Simulation summary

Within r2SCAN+rVV10, one Ne atom in a-SiO2 with OH:Si = 1:6 (Si36O75H6 cell) (at one cell's lowest site, centred 2.92 Å from the nearest atom of the undisturbed glass, closest contact Ne to O 2.94 Å) (remark: not checked against measurements; the glass is a bond-switching model) is found to have an E_sol (vs. free gas, < 0 if bound) of -0.17 eV and a zero-point energy correction to the solution energy of 0.01 eV. The reaction Ti* + HfCl4(g) → [1 Hf in Ti's place]* + TiCl4(g) at a top Ti atom (originally bonded to 5 O) on (110)-oriented rutile TiO2 with a bare surface (1.15 nm² cell) was studied in HSE06-D3(BJ)//r2SCAN+rVV10 (remark: not checked against measurements; sensitive to the slab's thickness), where its reaction energy ΔE of the surface conversion equals 0.04 eV. Within DFT-r2SCAN, O trapped at a vacancy of Si in Pd2Si [P-62m, no. 189] (the lowest of the inequivalent Si sites, O next to 1 Si, host Si displaced off the lattice sites, including the vacancy's formation, O taken from H2O with release of H2, removed Si referred to the pure element) (remark: not checked against measurements) is found to have an energy of solution ΔE_sol (ZPE not included) of 3.61 eV and a zero-point-corrected energy of solution ΔE_sol of 3.36 eV. Within scalar-relativistic CCSD(T), a two-atom system of uncharged Ne and Zr in free space (lowest electronic state found, relative to the separate atoms) (remark: not checked against measurements) is found to have an interaction energy ΔE_int at 0.7 Å of 271.3 eV, an interaction energy ΔE_int at 0.8 Å of 162.4 eV, an interaction energy ΔE_int at 1.1 Å of 44.75 eV, an interaction energy ΔE_int at 1.2 Å of 29.99 eV, an interaction energy ΔE_int at 1.3 Å of 19.95 eV and an interaction energy ΔE_int at 1.4 Å of 13.19 eV. Within PBE0-D3(BJ)//ωB97X-D3(BJ), gas-phase CF3CF2CHF2 fragmentation yielding C2F5 and CHF2 (parent molecule: 1,1,1,2,2,3,3-heptafluoropropane) (remark: not checked against measurements) is found to have a BDE(0 K) of 3.65 eV. Tetrakis(dimethylamido)hafnium adsorbed on a full inhibitor layer of acetylacetone (enol) (bound by Hacac → C5H7O2* + H*; 2.6 per nm²), less one molecule per cell, on clean C54-TiSi2(001) (1.57 nm² cell) was studied in optB88-vdW//r2SCAN+rVV10 (remark: not checked against measurements; the slab has a lower form), where its E_ads of the molecule (negative = bound) equals -2.40 eV. An O atom (bonded to 2 In and 1 Ga; 3.64 Å from the defect) at an O vacancy holding two H (charge +2; as one H on metal and a hydroxyl; the missing O was bonded to 3 In and 1 Ga; nearest metals In at 2.1 Å, Ga at 2.1 Å, In at 2.4 Å, In at 2.6 Å and In at 3.3 Å) in non-crystalline In-Ga oxide of metal composition In:Ga = 2:1 was studied in DFT-r2SCAN (remark: such values missed their lab check; a learned potential made the glass), where its ¹⁷O QCC (C_Q) equals 5.13 MHz and its electric-field-gradient (EFG) asymmetry η equals 0.44. hydrogen interstitial defect in a-Ga-Zn-O, Ga/Zn = 1/5 (150-atom sample no. 5) was studied in DD-PBE0 + transition-state theory with r2SCAN prefactors (remark: a learned potential made the glass; the activation energy is too high, to judge by measurements), where its E_a from an Arrhenius fit of the defect diffusivity over 100–400 °C, charge state +1 equals 1.37 eV and its log10 of the Arrhenius prefactor of the diffusivity in cm²/s for charge +1 between 100 and 400 °C equals 0.0. Within rev-vdW-DF2//r2SCAN+rVV10, the reaction [C5H7O2]* + MoO2Br2 → Br* + [C5H7O2]MoO2Br at a full inhibitor layer of acetylacetone (enol) (bound by Hacac + NH2* → C5H7O2* + NH3; 3.4 per nm²) on a-Si3N4 with an areal density of 4.3 per nm² for NH2 and 4.3 per nm² for NH (1.16 nm² cell) (remark: not checked against measurements; its edge-sharing tetrahedra may be unusually reactive; one patch of a glass that a learned potential made; the slab has a lower form) is found to have an E(adsorbed products) − E(separated reactants) of -0.61 eV and a ΔE_rxn (separated reactants → separated products) of 0.14 eV. Within HSE06 on r2SCAN geometries, a Zn atom (bonded to 4 O; 3.92 Å from the defect) at interstitial H (charge -1; as H on metal; nearest metals In at 1.9 Å, In at 2.0 Å, Zn at 3.1 Å, Zn at 3.2 Å and In at 3.3 Å) in amorphous oxide with a metal composition of In:Ga:Zn = 2:1:2 (remark: such values missed their lab check; a learned potential made the glass; the structure isn't a minimum in HSE06; usually not the lowest form at this charge) is found to have a QCC C_Q for Zn-67 of 27.8 MHz. Within PBEsol on HSE06 geometries, a pair made of H in an interstitial position and O-site C (H_i–C_O) in monoclinic ZrO2 [P21/c, no. 14] (charge 0, spin 1/2, on the O site with 3 Zr at a mean 2.09 Å, about C1 symmetry, nucleus: Zr with 6 O at 2.04 to 2.29 Å and 1 C at 2.33 Å, 2.33 Å from the atom with the most spin) (remark: this charge is never the stable one) is found to have an e²qQ/h (⁹¹Zr) of -22.5 MHz and a site spin magnetisation (Voronoi-cell integration) of 0.045 electrons. Within DFT-PBEsol, the band of the scissor of GeH2 bonded to two Si (one mode per cell) at the reacting site before the step H* + H* → H2(g) (with one atom from each of two neighbouring top atoms that aren't dimerised (SiH-H and GeH-H); each site atom also has an outer H) on H-passivated Si(001)-2×1 (2.4 nm² cell) is found to have a harmonic frequency of 796 1/cm. Within optB88-vdW//r2SCAN+rVV10, MoCl5 adsorbed on a full inhibitor layer of acetylacetone (enol) (bound by Hacac → C5H7O2* + ½ H2; 2.4 per nm²), less one molecule per cell, on clean Pt(111) (1.67 nm² cell) (remark: not checked against measurements; its electronic state is in doubt) is found to have an E_ads of the molecule (negative = bound) of -2.37 eV. Within transition-state theory on r2SCAN+rVV10, the reaction Si-H + H2 → Si-H + H2 of one molecule with one Si-H bond in amorphous SiCN:H with a hydrogen content of 39 at.% (simulation cell Si36N22C28H54) (at one 1.49 Å bond picked as typical, with the attacked Si bonded to 1 H, 1 N and 2 C, and the leaving H to 1 Si) (remark: not checked against measurements; the glass is a bond-switching model; other bonds change too; no tunnelling or back reaction) is found to have a log₁₀ A (pre-exponential factor A in s⁻¹, with zero-point correction, 900 °C) of 12.1. Within transition-state theory on optB88-vdW//r2SCAN+rVV10 (no better than guessing on published processes), the initial uptake of bis(ethylcyclopentadienyl)ruthenium after the inhibitor trimethoxy(propyl)silane (100 Pa; a full layer wherever it stays) on bare W(110) versus methylated amorphous SiO2 (a model of SiOCH), with 2.8 Si-CH3 and 1.4 OH per nm² (precursor at 10 Pa) (remark: r2SCAN+rVV10 missed its lab check on sticking probabilities; first steps on ideal surfaces, not a film's selectivity; one patch of a glass that a learned potential made; the limits are for a further step that takes 1 s or no time; the slab may have a lower form; this approach missed its lab check on selectivity) is found to have a lower estimate of log10 of the relative uptake rate, W(110) vs. SiOCH, at T = 150 °C of 8.5 and an upper limit of the common logarithm of the uptake rate on W(110) divided by that on SiOCH, 150 °C of 18.1. N on Ge's site next to interstitial H in diamond-cubic Ge [Fd-3m] (at the measured lattice, charge 0, C3v symmetry, atom: the defect's N, with 1 H and 3 Ge as neighbours) was studied in DFT-r2SCAN, where its on-site force constant along the stiffest axis (all other atoms fixed) equals 33.2 eV/Å², its second-largest eigenvalue of the single-atom Hessian (all other atoms frozen) equals 9.03 eV/Å² and its on-site force constant along the softest direction (all other atoms fixed) equals 9.00 eV/Å².